First-principles data

## Sr8Al12AsO24I (P-43m)
DFT-r2SCAN results
calculated density: 3.23 g/cm3
energy relative to competing phases: 0 meV atom⁻¹
cohesive energy: 6.00 eV/atom

## Hf5Be2C4 (P6_3/mmc)
DFT-r2SCAN results
calculated density: 11.52 g/cm3
energy relative to competing phases: 71 meV atom⁻¹
cohesive energy: 7.16 eV/atom
density of states at the Fermi energy: 0.22 per eV per atom

## LaBi2 (Cmce)
r²SCAN+rVV10 results
calculated density: 9.33 g/cm3
energy relative to competing phases: 6 meV atom⁻¹
cohesive energy: 3.96 eV/atom
density of states at the Fermi energy: 0.30 per eV per atom

## NiCrO4 (Cmcm)
r²SCAN+U results
calculated density: 4.19 g/cm3
energy relative to competing phases: -105 meV atom⁻¹

## LiInSeS (Pna2_1)
r²SCAN+rVV10 results
calculated density: 3.99 g/cm3
energy relative to competing phases: 1 meV atom⁻¹
cohesive energy: 3.59 eV/atom

## barium aluminum tantalate (Ba2AlTaO6) (Fm-3m)
DFT-r2SCAN results
calculated density: 7.58 g/cm3
energy relative to competing phases: 0 meV atom⁻¹
cohesive energy: 6.55 eV/atom

## Ti4TaN5 (I4/m)
DFT-r2SCAN results
calculated density: 7.55 g/cm3
energy relative to competing phases: 46 meV atom⁻¹
cohesive energy: 6.84 eV/atom
density of states at the Fermi energy: 0.40 per eV per atom

## BaPdIn2 (Cmcm)
DFT-r2SCAN results
calculated density: 7.19 g/cm3
energy relative to competing phases: -13 meV atom⁻¹
cohesive energy: 3.42 eV/atom
density of states at the Fermi energy: 0.43 per eV per atom

## Co5Ga2C (Cmmm)
DFT-r2SCAN results
calculated density: 8.50 g/cm3
energy relative to competing phases: 157 meV atom⁻¹
cohesive energy: 4.55 eV/atom
density of states at the Fermi energy: 0.44 per eV per atom

## HgB4Se4 (P-3m1)
DFT-r2SCAN results
calculated density: 5.65 g/cm3
energy relative to competing phases: 64 meV atom⁻¹
cohesive energy: 4.10 eV/atom

## Hf3AgTe (P4/nmm)
r²SCAN+rVV10 results
calculated density: 11.52 g/cm3
cohesive energy: 5.47 eV/atom
density of states at the Fermi energy: 0.682 per eV per atom

## Cu2Ni2Mo3O12 (Pnma)
DFT-r2SCAN results
calculated density: 5.15 g/cm3
energy relative to competing phases: 15 meV atom⁻¹
cohesive energy: 5.25 eV/atom

## Sc2TlB3 (P-3m1)
DFT-r2SCAN results
calculated density: 6.71 g/cm3
cohesive energy: 5.45 eV/atom
density of states at the Fermi energy: 0.483 per eV per atom

## Ti12Pt2C6N5 (R-3m)
DFT-r2SCAN results
calculated density: 6.96 g/cm3
cohesive energy: 6.85 eV/atom
density of states at the Fermi energy: 0.38 per eV per atom

## Zr5N6F2 (R-3m)
r²SCAN+rVV10 results
calculated density: 6.16 g/cm3
energy relative to competing phases: 67 meV atom⁻¹
cohesive energy: 6.93 eV/atom

## In11(CN2)3N9 (P31m)
DFT-r2SCAN results
calculated density: 5.44 g/cm3
energy relative to competing phases: 85 meV atom⁻¹
cohesive energy: 4.17 eV/atom

## AgAl(NH3)F4 (P2_1)
r²SCAN+rVV10 results
calculated density: 3.95 g/cm3
energy relative to competing phases: 103 meV atom⁻¹
cohesive energy: 4.22 eV/atom

## LaPt4In (F-43m)
DFT-r2SCAN results
calculated density: 15.05 g/cm3
energy relative to competing phases: -6 meV atom⁻¹
cohesive energy: 5.74 eV/atom
density of states at the Fermi energy: 0.47 per eV per atom

## TiGaAl2 (I4/mmm)
DFT-r2SCAN results
calculated density: 4.56 g/cm3
energy relative to competing phases: -2 meV atom⁻¹
cohesive energy: 4.12 eV/atom
density of states at the Fermi energy: 0.36 per eV per atom

## CrMn5N2 (Cmmm)
DFT-r2SCAN results
calculated density: 6.17 g/cm3
cohesive energy: 4.01 eV/atom
density of states at the Fermi energy: 0.409 per eV per atom

## barium tetragermanate (BaGe4O9) (Pnc2)
DFT-r2SCAN results
calculated density: 5.01 g/cm3
energy relative to competing phases: 37 meV atom⁻¹
cohesive energy: 5.14 eV/atom
lab value: BaGe4O9 (hexagonal): density 5.09 g/cm³

## Cs2Yb6Au2SnSb3 (P4mm)
r²SCAN+rVV10 results
calculated density: 8.18 g/cm3
energy relative to competing phases: 30 meV atom⁻¹
cohesive energy: 3.42 eV/atom
density of states at the Fermi energy: 0.55 per eV per atom

## B7O2N5F2 (P2_1)
r²SCAN+rVV10 results
calculated density: 2.18 g/cm3
cohesive energy: 6.62 eV/atom

## Be2SnSiAs4 (P2_1)
DFT-r2SCAN results
calculated density: 4.69 g/cm3
cohesive energy: 3.61 eV/atom